{"formula": "amorphous InGaZnO4 (cooled at 270 K/ps)", "case": "O atom (bonded to 1 Ga and 3 Zn; 2.78 Å from the defect) at interstitial H (charge -1; as H on metal; nearest metals Zn at 1.6 Å, Zn at 1.8 Å, In at 2.7 Å, Zn at 3.2 Å and Zn at 3.6 Å)", "xc": "r2SCAN meta-GGA", "remark": "such values missed their lab check; a learned potential made the glass; the structure isn't a minimum in HSE06; usually not the lowest form at this charge", "¹⁷O C_Q [MHz]": -1.53, "quadrupole asymmetry parameter η": 0.56}